Simulation summary

SCAN+rVV10 gives GaAlPAs (space group R3m) a formation energy per atom of -0.5 eV per atom.
OFR2 gives antimony orthophosphate (SbPO<sub>4</sub>) (space group Cmcm) a formation energy per atom of -1.8 eV per atom.